MACE-MPA-0 (machine-learned potential) gives Cr4CoGaS8 (F-43m) a heat of formation of -0.63 eV/atom.